Computed values

CdZn4Se5(11-20) surface in R3m, 4.0 Å thick / DFT (PBEsol) / ionization energy: 5.80 eV
PdSeS in Pca21, (010) surface, 11.4 Å film / revPBE / ionization energy: 5.07 eV
AgPS3(110) surface in C2/m, 11.3 Å thick / DFT (PBE) / ionization energy: 5.76 eV
corundum-type Ga2O3(0001) surface, 6.8 Å thick / DFT-LDA / ionization energy: 7.43 eV
Sc3InAlN5(010) surface in Cm, 8.9 Å thick / DFT (PBEsol) / ionization energy: 4.13 eV
Si3C5 in Cm, sheet, 1 layer / rev-vdW-DF2 (remark: doubtful) / ionization energy: 5.06 eV
B3 AlSb(110) surface, 17.6 Å thick / DFT (PBE) / ionization energy: 4.81 eV [expt.: ionisation energy = 5.22 eV (single crystal, (110) face, 2e+17 carriers per cm³, 300 K, p-type, photoemission threshold)]
MgHf2O5(001) surface in Cmcm, 15.5 Å thick / DFT-LDA / ionization energy: 5.75 eV
Hg2P3Cl in C2/c, (001) surface, 7.5 Å film / DFT (PBE) / ionization energy: 5.25 eV
InGa2PSb2 in I-4m2, (100) surface, 4.3 Å film / DFT (PBEsol) / ionization energy: 4.54 eV
thortveitite (Sc2Si2O7), (110) facet, 15.2 Å thick / PBEsol0 / ionization energy: 8.77 eV
InGaSe2 in P6_3mc, two-dimensional crystal, thickness 1 layer / DFT-LDA (remark: doubtful) / ionization energy: 6.22 eV
SnGeS2Se2 in Cm, two-dimensional crystal, 2 layers thick / revPBE+D3(BJ) / ionization energy: 5.94 eV
In2Ga2SSe3 in Cm, two-dimensional crystal, thickness 1 layer / PBE+D3(BJ) (remark: doubtful) / ionization energy: 6.19 eV
Rb2PdC2(11-20) surface in P-3m1, 10.7 Å thick / revPBE / ionization energy: 2.17 eV
diamond cubic Si(111) surface in Fd-3m, slab thickness 12.6 Å, H-passivated / DFT (PBEsol) / ionization energy: 4.72 eV
Ga2TeSe in R3m, two-dimensional crystal, 3 layers thick / HSE06@PBE (remark: doubtful) / ionization energy: 4.76 eV
SnGe3(11-20) surface in R3m, slab thickness 4.2 Å, H-passivated / DFT-LDA / ionization energy: 5.01 eV
TiMoN2O2 in C2/m, (001) surface, 12.6 Å film / optB88-vdW / ionization energy: 6.49 eV
Cd2ZnTe3(11-20) surface in P3m1, 9.0 Å thick / PBE+D3(BJ) / ionization energy: 5.23 eV
Ga6Se3Te2S, two-dimensional crystal / WC (remark: doubtful) / ionization energy: 5.69 eV
chalcopyrite CdSnP2(110) surface, 4.2 Å thick / r2SCAN meta-GGA / ionization energy: 5.76 eV
wurtzite CdS(11-20) surface in P6_3mc, 8.3 Å thick / DFT (PBEsol) / ionization energy: 6.13 eV [expt.: CdS (P63mc): ionisation energy = 7.21 eV]
Li3Cl2I(110) surface in I4/mmm, 13.7 Å thick / WC / ionization energy: 6.15 eV
InAlCTe(11-20) surface in R3m, 7.2 Å thick / DFT (PBE) / ionization energy: 4.84 eV
orthorhombic TlF in Pbcm, sheet, 2 layers / DFT-LDA / ionization energy: 5.94 eV
In4GaSb5(100) surface in Imm2, 9.1 Å thick / WC / ionization energy: 4.47 eV
BiInSe3 in R3m, two-dimensional crystal, thickness 1 layer / PBE+D3(BJ) (remark: doubtful) / ionization energy: 6.08 eV
ZrSn2Se6, two-dimensional crystal / DFT (PBEsol) / ionization energy: 5.83 eV
zinc-blende SiGe in F-43m, (110) surface, 3.9 Å film, hydrogen-capped / PW91 / ionization energy: 5.08 eV
HfS2, neutral Hf vacancy in a sheet, 36-atom cell / HSE06@PBE / ionization energy: 7.01 eV
Bi2Te3 in R-3m, sheet, 1 layer / PBE+D3(BJ) / ionization energy: 5.37 eV [expt.: Bi2Te3 (R-3m): ionisation energy = 5.3 eV (photoemission threshold)]